DFT results

* AlAuS₂ (P2/c), (010) facet, 10.6 Å film: DFT-PBEsol valence band maximum below the vacuum level 5.3 eV
* SnAg₂BeS₄ (I4̄2m), (100) facet, 13.1 Å film: DFT-PBEsol valence band maximum below the vacuum level 5.3 eV
* BiInSe₂ (R3̄m), (101̄0) facet, 8.5 Å film: DFT-HSE06 (remark: doubtful) workfunction 3.9 eV
* PdNi3 (R-3m), (10-10) surface, 5.2 Å film: DFT-r2SCAN net spin moment 0.7 Bohr magnetons per atom
* AuKO₂ (Cmcm), neutral interstitial Li (Liᵢ), 48-atom cell, from the pure elements: r2SCAN+D3(BJ) (remark: doubtful: it includes the strain energy of another functional's geometry) E_form -0.8 eV
* ordered MgS₀.₈Se₀.₂ (I4/mmm), (100) facet, 7.4 Å film: DFT (LDA) calculated energy gap 1.1 eV
* Al₂Cu₃Ag₂ (P3m1): DFT-HSE06 incompressibility 104 GPa
* NiAs-type AlAs (P6₃/mmc), Hf on the Al site (Hf_Al), 1 in 18: DFT-HSE06 substitution energy -1.5 eV
* NbAg₃Se₂Te₂ (Cmm2), Cd on the Ag site (Cd_Ag) (site 2 of 2), 1 in 12: r2SCAN+rVV10 cell spin magnetic moment 1 Bohr magnetons, largest atomic spin magnetic moment 0.362 Bohr magnetons
* Pb₂NaLiBrCl₅ (P1): PET-OMat-S+D3(BJ) (machine-learned potential) volume 27 Å^3/atom
* Ca₅Sr₄Ba₄ (I4/m), (100) facet, 7.4 Å film: vdW-DF2 workfunction 2.7 eV
* Sn₂ScZr₅ (I4/mmm): PET-MAD-S 1.6 (machine-learned potential) formation energy -0.5 eV atom⁻¹
* Cd₂Zn₆SeTe₇ (Pmm2): M08-SO median energy of optical excitations 6.777 eV
* Au₄Pt (I4/m), neutral Pt self-interstitial (Ptᵢ), 30-atom cell, Pt-rich: DFT (LDA) (remark: doubtful: it includes the strain energy of another functional's geometry) E_form 3.0 eV
* Al₃CuNi₂ (P2₁/m), neutral Cu antisite on the Ni site (Cu_Ni) (site 2 of 2), 24-atom cell: r2SCAN+rVV10 N(E) within ~0.4 eV of EF 0.260 states/eV per atom
* Rh₃Si (I4/mcm), In on the Si site (In_Si), 1 in 8: HISS N(E) within ~0.4 eV of EF 0.527 states/eV per atom
* Mg2Zn4S5Se (Cm), neutral Mg vacancy (site 1 of 2), 36-atom cell, from the pure elements: DFT-PBEsol E_form 5.5 eV
* ilmenite-type MgSiO₃, Pd on the Si site (Pd_Si), 1 in 14: r2SCAN+D3(BJ) (remark: doubtful) calculated max. energy gap near EF 3.288 eV; vs observed: undoped MgSiO3 (enstatite, Pbca): band gap 8.8 eV (300 K, normal-incidence specular reflectance)
* Al2GeO5 (Cmcm), (001) surface, 9.4 Å film: vdW-DF3-opt2 valence band maximum below the vacuum level 8.3 eV
* HgP₂ (P4₃2₁2), (001) facet, 9.8 Å film: DFT-HSE06 calculated energy gap 1.9 eV
* Nb₆Ti₂Zr (C2/m), (010) facet, 9.2 Å film: AM05 N(E) within ~0.2 eV of EF 1.453 states/eV per atom
* LiFeSi2O6 (C2/c), Ge substituting for Fe, 1 in 4: DFT-PBEsol (remark: not the ground state; doubtful) calculated max. energy gap near EF 0.908 eV
* Ga₂In₂ScN₅ (Cm): optB86b-vdW calculated energy gap 1.1 eV
* Sr3Ga4 (Immm), (010) surface, 4.7 Å film: DFT-PBEsol calculated energy gap 0.0 eV